Simulation summary

SiBr3CH3/Mo(110); rev-vdW-DF2; vibrational zero-point energy change accompanying adsorption: -0.01 eV; q_ads (Bader): -0.21 e; work function change upon adsorption at one adsorbate per 1.12 nm²: -1.42 eV; highest harmonic vibrational frequency of the adsorbate: 3037 cm^-1
NH3 adsorbate on a Mo/Si-terminated (110) slab of tetragonal MoSi2; rev-vdW-DF2; vibrational zero-point energy change accompanying adsorption: 0.11 eV; q_ads (Bader): 0.08 e; work function change upon adsorption at one adsorbate per 1.25 nm²: -0.64 eV; highest harmonic vibrational frequency of the adsorbate: 3443 cm^-1
adsorbed SiHF3 on Si-terminated CoSi2(111); rev-vdW-DF2; vibrational zero-point energy change accompanying adsorption: 0.02 eV; q_ads (Bader): -0.05 e; work function change upon adsorption at one adsorbate per 1.12 nm²: 0.19 eV; highest harmonic vibrational frequency of the adsorbate: 2284 cm^-1
atomic iodine adsorbed on TiN(100) exposing both N and Ti atoms; rev-vdW-DF2; vibrational zero-point energy change accompanying adsorption: 0.01 eV; q_ads (Bader): -0.62 e; work function change upon adsorption at one adsorbate per 1.07 nm²: 1.18 eV; highest harmonic vibrational frequency of the adsorbate: 108 cm^-1
cyclo[C(CHCH2)CHCHCHCHCH] adsorbed on Ru(10-11); rev-vdW-DF2; vibrational zero-point energy change accompanying adsorption: -0.07 eV; q_ads (Bader): -0.68 e; work function change upon adsorption at one adsorbate per 0.93 nm²: -1.12 eV; highest harmonic vibrational frequency of the adsorbate: 3088 cm^-1
CH3C(NH)NH2 adsorbed on CoAl(110) exposing both Al and Co atoms; rev-vdW-DF2; vibrational zero-point energy change accompanying adsorption: 0.07 eV; q_ads (Bader): -0.65 e; work function change upon adsorption at one adsorbate per 0.91 nm²: -1.27 eV; highest harmonic vibrational frequency of the adsorbate: 3365 cm^-1
cod adsorbed on Ir(211), cod: 1,5-cyclooctadiene; rev-vdW-DF2; vibrational zero-point energy change accompanying adsorption: 0.01 eV; q_ads (Bader): -0.02 e; work function change upon adsorption at one adsorbate per 1.09 nm²: -1.09 eV; highest harmonic vibrational frequency of the adsorbate: 2988 cm^-1
HMe-amd adsorbed on Al/Rh-terminated RhAl(110), HMe-amd: N,N'-dimethylacetamidine; rev-vdW-DF2; vibrational zero-point energy change accompanying adsorption: 0.05 eV; q_ads (Bader): -0.92 e; work function change upon adsorption at one adsorbate per 1.01 nm²: -1.14 eV; highest harmonic vibrational frequency of the adsorbate: 3278 cm^-1
Al(N(CH3)2)3(ads) on NiAl(110) terminated by a mixed Al/Ni layer; rev-vdW-DF2; vibrational zero-point energy change accompanying adsorption: 0.04 eV; q_ads (Bader): -0.28 e; work function change upon adsorption at one adsorbate per 1.64 nm²: -0.68 eV; highest harmonic vibrational frequency of the adsorbate: 3008 cm^-1
single adsorbed Cl atom on Si-terminated PtSi(011), cell axes ordered b < a < c; rev-vdW-DF2; vibrational zero-point energy change accompanying adsorption: 0.03 eV; q_ads (Bader): -0.72 e; work function change upon adsorption at one adsorbate per 1.58 nm²: 0.07 eV; highest harmonic vibrational frequency of the adsorbate: 335 cm^-1
SiH4 adsorbed on Ti5Si3(0001) exposing both Si and Ti atoms; rev-vdW-DF2 (remark: the program warned about an electronic state); vibrational zero-point energy change accompanying adsorption: 0.02 eV; work function change upon adsorption at one adsorbate per 1.44 nm²: 0.15 eV; highest harmonic vibrational frequency of the adsorbate: 2116 cm^-1
Ni(CH2CHCH2)Cp adsorbed on Ni/Si-terminated NiSi(111); rev-vdW-DF2; vibrational zero-point energy change accompanying adsorption: 0.03 eV; q_ads (Bader): -0.64 e; work function change upon adsorption at one adsorbate per 1.16 nm²: -0.85 eV; highest harmonic vibrational frequency of the adsorbate: 3151 cm^-1
C2H2/Pt(111); rev-vdW-DF2; vibrational zero-point energy change accompanying adsorption: 0.1 eV; q_ads (Bader): -0.08 e; work function change upon adsorption at one adsorbate per 1.29 nm²: -0.45 eV; highest harmonic vibrational frequency of the adsorbate: 3050 cm^-1
Cu(acac)2 adsorbed on Al-terminated θ-CuAl2(001), acac: acetylacetonate; rev-vdW-DF2 (remark: a bond is so stretched that an adsorbate may be little more than its pieces); vibrational zero-point energy change accompanying adsorption: -0.08 eV; q_ads (Bader): -3.52 e; work function change upon adsorption at one adsorbate per 1.83 nm²: -0.54 eV; highest harmonic vibrational frequency of the adsorbate: 3099 cm^-1
SiBr3Cl adsorbed on the Si-terminated C54 TiSi2(111) surface; rev-vdW-DF2; vibrational zero-point energy change accompanying adsorption: 0.02 eV; q_ads (Bader): -0.04 e; work function change upon adsorption at one adsorbate per 1.36 nm²: -0.05 eV; highest harmonic vibrational frequency of the adsorbate: 561 cm^-1
Al(CH3CH(CH2)CH3)2(N(CH3)2) adsorbed on Al/Sc-terminated Al3Sc(111); rev-vdW-DF2; vibrational zero-point energy change accompanying adsorption: -0.02 eV; q_ads (Bader): -0.46 e; work function change upon adsorption at one adsorbate per 2.03 nm²: -0.27 eV; highest harmonic vibrational frequency of the adsorbate: 2997 cm^-1
SiH3CH3/Cu(111); rev-vdW-DF2; vibrational zero-point energy change accompanying adsorption: -0.03 eV; q_ads (Bader): -0.01 e; work function change upon adsorption at one adsorbate per 0.9 nm²: -0.59 eV; highest harmonic vibrational frequency of the adsorbate: 3025 cm^-1
CH3CCH adsorbed on HfN(100) exposing both Hf and N atoms; rev-vdW-DF2 (remark: the program warned about an electronic state); vibrational zero-point energy change accompanying adsorption: 0.02 eV; q_ads (Bader): -1.13 e; work function change upon adsorption at one adsorbate per 1.03 nm²: 0.65 eV; highest harmonic vibrational frequency of the adsorbate: 2932 cm^-1
NH3/Ni(111); rev-vdW-DF2; vibrational zero-point energy change accompanying adsorption: 0.1 eV; q_ads (Bader): 0.14 e; work function change upon adsorption at one adsorbate per 0.85 nm²: -1.09 eV; highest harmonic vibrational frequency of the adsorbate: 3429 cm^-1
HBr adsorbed on Si-terminated ZrSi2(021) (axes c < a < b); rev-vdW-DF2 (remark: some starts fell apart, so it may be short-lived); vibrational zero-point energy change accompanying adsorption: 0.03 eV; q_ads (Bader): -0.08 e; work function change upon adsorption at one adsorbate per 0.92 nm²: -0.40 eV; highest harmonic vibrational frequency of the adsorbate: 2142 cm^-1
surface-bound cyclohexa-1,3-diene on the (110) facet of W, chd: 1,3-cyclohexadiene; rev-vdW-DF2; vibrational zero-point energy change accompanying adsorption: -0.08 eV; q_ads (Bader): -1.04 e; work function change upon adsorption at one adsorbate per 1.14 nm²: -0.84 eV; highest harmonic vibrational frequency of the adsorbate: 3055 cm^-1
CH3 adsorbed on Ru/Si-terminated CsCl-type RuSi(110); rev-vdW-DF2; vibrational zero-point energy change accompanying adsorption: 0.15 eV; q_ads (Bader): -0.21 e; work function change upon adsorption at one adsorbate per 0.97 nm²: -0.05 eV; highest harmonic vibrational frequency of the adsorbate: 3047 cm^-1
adsorbed SiF4 on Si-terminated Mo3Si(110); rev-vdW-DF2; vibrational zero-point energy change accompanying adsorption: 0.02 eV; q_ads (Bader): -0.06 e; work function change upon adsorption at one adsorbate per 1.35 nm²: -0.04 eV; highest harmonic vibrational frequency of the adsorbate: 984 cm^-1
Al(N(CH3)2)2Cl surface species on the Al-terminated (110) facet of γ-phase TiAl; rev-vdW-DF2; vibrational zero-point energy change accompanying adsorption: 0.05 eV; q_ads (Bader): -1.07 e; work function change upon adsorption at one adsorbate per 1.37 nm²: -0.29 eV; highest harmonic vibrational frequency of the adsorbate: 3010 cm^-1